Crystal & Space group & Case & Method & Calculated electronic band gap [eV] \\
\hline
imiterite Ag$_{2}$HgS$_{2}$ & - & - & r²SCANh & 1.45 \\
PbCd$_{4}$Se$_{5}$ & R3m & - & DFT-PBEsol & 0.79 \\
Sc5FeAg4 & P4/mmm & - & DFT-HSE06 & 0.00 \\
ZnGeTe & P3m1 & lattice parameters set to HgGeTe values & MS-PBEl & 0.00 \\